Simulation summary

formula	space group	case	theory	remark	surface energy [J/m²]	expt.
ZrO2	P42/nmc	(100) surface, 9.0 Å film	rigid-ion Morse (force field)	doubtful	2.47	ZrO2 (tetragonal, P42/nmc): mean surface energy 0.9 J/m² (powder, nanostructure, surface enthalpy, nanocrystalline, area from XRD crystallite size, oxide melt solution calorimetry)
tetragonal scandium gallium nitride Sc2GaN3	I4/mmm	(001) slab, 19.7 Å thick	DFT-PBEsol	-	1.07	-
rhombohedral InGaAsSb	R3m	(11-20) slab, 8.8 Å thick	DFT-PBE	-	0.28	-
trigonal intermetallic TiW2	P-3m1	(11-20) slab, 11.1 Å thick	MACE-MPA-0 (machine-learned potential)	-	2.77	-
orthorhombic titanium monosilicide	Cmmm	(010) slab, 8.3 Å thick	LDA (VWN)	doubtful: it includes the strain energy of another functional's geometry	1.50	-
rocksalt columbium carbide	Fm-3m	(001) slab, 11.1 Å thick	DFT (LDA)	doubtful: it includes the strain energy of another functional's geometry	1.88	NbC (Fm-3m): mean surface energy 2.35 J/m²
orthorhombic PtNiGeSi	Pmc21	(010) slab, 5.9 Å thick	DFT-PBEsol	-	1.96	-
B20 cobalt monosilicide	-	(001) slab, 8.9 Å thick	DFT-PBE	-	1.90	-
wurtzite gallium monophosphide	-	(11-20) slab, 7.8 Å thick	PET-MAD-S 1.6 (machine-learned potential)	-	0.79	GaP (zinc-blende, F-43m): surface energy 1.9 J/m² ((110) face)
chalcopyrite lithium indium ditelluride	-	(110) slab, 9.2 Å thick	DFT-PBEsol	doubtful: it includes the strain energy of another functional's geometry	0.33	-
wurtzite cadmium monosulfide	-	(11-20) slab, 8.4 Å thick	DFT-r2SCAN	-	0.42	-
monoclinic ordered Mg0.5Zn0.5O	C2/m	(010) slab, 7.5 Å thick	DFT-r2SCAN	-	2.09	-
gold	-	(111) slab, 11.8 Å thick	PET-MAD-S 1.6 (machine-learned potential)	-	0.83	Au (Fm-3m): mean surface energy 1.41 J/m² (near melting point)
rhombohedral NbSiC2	R3m	(11-20) slab, 8.0 Å thick	DFT-PBEsol	-	1.94	-
sanmartinite (zinc tungsten oxide)	-	(001) slab, 10.0 Å thick	MACE-MPA-0 (machine-learned potential)	-	0.92	-
Bi2O2Se	I4/mmm	(101) surface, 11.2 Å film	DFT-PBE	-	0.35	-
FeB-type HfSi	Pnma	(100) surface, 6.8 Å film	DFT-PBEsol	-	2.67	-
SnO2	I4/m	(100) surface, 16.2 Å film	rigid-ion Morse (force field)	-	1.27	-
GaAlAs2	Cm	(010) surface, 8.0 Å film	MACE-MPA-0 (machine-learned potential)	-	0.55	-
rhombohedral silver hydrogen difluoride	R-3m	(10-10) slab, 8.9 Å thick	DFT (LDA)	doubtful: it includes the strain energy of another functional's geometry	0.33	-
orthorhombic ordered Mg0.2Zn0.8S	Imm2	(100) slab, 3.8 Å thick	DFT-r2SCAN	-	0.46	-
ScNbO4	I41/a	(001) surface, 10.6 Å film	DFT-r2SCAN	doubtful: it includes the strain energy of another functional's geometry	0.89	-
tetragonal gallium aluminum phosphide Ga2AlP3	I-4m2	(100) slab, 7.7 Å thick	RPBE	doubtful: it includes the strain energy of another functional's geometry	0.67	-
orthorhombic sodium manganese chloride Na2MnCl4	Pbam	(010) slab, 17.6 Å thick	DFT-PBEsol	-	0.26	-